Calculated properties

When the aqueous reaction of HCl with Sn(OH)₃-NHSn(OH)₃ (a model cluster for the oxidised surface of tin nitride) that breaks the Sn–N bond (reactants plus 3 explicit H2O, preformed etchant complex conc. 1 M, incoming group attaches to the metal first) is calculated with ωB97M-V/SMD//B3LYP-D4 (remark: this method missed its lab check; includes the metal's uptake of water; the metal may hold too few waters; forms with a further bridge, which can be much lower, were left out), the electronic complexation energy (reactant complex minus separated reactants) is -199.7 kJ/mol, the electronic energy of TS1 (Sn–Cl bond formation) relative to the isolated reactants is -175.8 kJ/mol, the relative electronic energy of the intermediate with the bond uncleaved and a new ligand other than water at the metal center (separated reactants = 0) is -222.3 kJ/mol, the ΔE_elec of the Sn–N bond-breaking transition state TS2 vs. separated reactants is -163.9 kJ/mol and the ΔEel(separated reactants → product complex) is -212.4 kJ/mol.
When Sn at the coincidence interface of Cu(111) with O-terminated α-Al2O3(0001) (one solute atom per 0.72 nm², matched at 13:4 surface cells, rotated by 13.9°, Al2O3 strained by -4.2% and -4.2%) is calculated with r2SCAN (remark: this method missed its lab check; an idealized interface, with no sites tried inside the Al2O3; the host has moments that may be an artifact; a lower, rearranged form isn't counted; the conductor would break within itself first; the fracture surfaces are metastable; the bare oxygen-rich face may have a lower form), the Δ(2γ_int) per solute atom in the Rice-Wang model, solute on the Cu fracture surface (negative = embrittling) is -0.25 eV and the change in work of separation per unit area (solute on the Cu fracture surface) is -0.06 J/m^2.
We ran ωB97M-V//ωB97X-D3(BJ) on the gas-phase dissociation C2F5Cl⁻ (much stretched) → CF3CFCl + F⁻ (parent molecule: chloropentafluoroethane) (remark: not checked against measurements) and found that its fragmentation energy at 0 K is 2.25 eV.
When a free-standing HfO₂ slab (parent phase: tetragonal P42/nmc, orientation: (101), cation layers: 6) (indexed on a 3.6 × 3.6 × 5.2 Å cell, 1×2 cell, bare, doped with 2 Al for Hf and 1 O vacancy per 89 Å² cell, dopants in the outermost cation layer) is calculated with one-shot HSE06 on r²SCAN+rVV10 orbitals and geometries (remark: not checked against measurements; the k-mesh can miss a band edge), the ionization energy of the surface near the dopants is 7.74 eV, the far-side ionization potential (IP) is 7.88 eV, the dopant-side electron affinity is 2.09 eV, the χ (surface far from the dopants) is 2.23 eV and the calculated electronic band gap (counting any surface states) is 5.7 eV.
When RhCl(PF₃) on Rh(111) with 4.0 preadsorbed CO per nm² (A = 1.01 nm²) is calculated with rev-vdW-DF2, the net charge of the adsorbed species by Bader analysis is -0.15 e, the work function change upon adsorption, ΔΦ is -0.32 eV and the upper end of the adsorbate's harmonic vibrational spectrum is 819 cm-1.
We ran r²SCAN+rVV10 on vacancy-compensated Gd-doped Pca2₁ ZrO₂, Gd on 6.25% of cation sites and vacancies on 1.56% of O sites (ε = +1% (biaxial), (111) film, Zr₃₀Gd₂O₆₃ SQS supercell, uniform P reversal, spacer and polar layers trading places) (remark: this method missed its lab check; real films switch at far lower fields) and found that its ideal coercive field from the steepest point of the switching energy profile, forward is 4.4 MV/cm and its intrinsic switching field from the maximum slope of the energy path, backward is 5.1 MV/cm.
When an N atom (bonded to 3 Si at 1.72 to 1.74 Å; 0.4 Å into the amorphous SiO2 from the interface) in a stack of SiO2 on Si3N4 (model 2) is calculated with r²SCAN ΔSCF on HSE06 geometries (remark: atoms' shifts narrowly missed their lab check; one small model of the interface; includes this model's interface dipole), the N 1s binding energy shift relative to the average inside the amorphous Si₃N₄ is 0.34 eV.
We ran r²SCAN+rVV10 on a neutral Sn atom on Ga's site in bare GaN(0001)-2×2 surface with Ga adatoms (surface supercell of 1.05 nm²) (remark: the polar slab has an unscreened field) and found that its Bader charge of the Sn atom (in the top atomic layer (a site that bears an adatom)) is 1.16 e, its Bader charge of the Sn atom (in the top atomic layer (a threefold site)) is 1.20 e, its Bader charge of the Sn atom (in the third atomic layer) is 2.04 e and its Bader charge of the Sn atom (in the fifth atomic layer) is 2.00 e.
When the first-order saddle point on the gas-phase addition pathway from OsO₄ + H₂O to OsO₃(OH)₂ (S = 0 pathway) is calculated with ωB97X-D3(BJ), the magnitude of ν_imag is 1150 cm-1 and the sum of Hirshfeld atomic charges Σq over the fragment from reactant 1 is 0.02 e.
When Mo-substituted ZnO (P63mc, Zn-site dopant fraction 6.25%, dopant concentration 2.6×10²¹ cm⁻³) (neutral dopants arranged periodically, fixed undoped r2SCAN cell, without spin-orbit interaction) is calculated with LAK on r²SCAN geometries (remark: not checked against measurements), the electron–dopant coupling strength (RMS matrix element × cell volume, Δk = 0.60 Å⁻¹, 1.05 eV from the CB edge) is 20 eV Å³.
When ruthenocene on clean Ru(0001) (coverage 0.99 per nm², reacted: split into RuC10H9 (on Ru) and H (on Ru), 2 Ru-C and 1 C-H bonds opened) is calculated with vdW-DF2 (remark: the same calculation in r2SCAN+rVV10 missed its lab check; other products may be lower), the reactive chemisorption energy, gas-phase reference (negative = exothermic) is -0.28 eV.
When aluminum-on-tantalum-site plus tantalum monovacancy pair in tantalum trialuminide (Al₃Ta) in No. 139 (D0₂₂ phase) is calculated with PBEsol (remark: the same calculation in r2SCAN missed its lab check on diffusion in compounds), the effective E_f of the defect in stoichiometric material at 300 °C is 3.39 eV.